LaYSc₂O₆ [Cm, #8] was studied in PBEsol, where its conduction-band effective mass equals 1.38 m₀.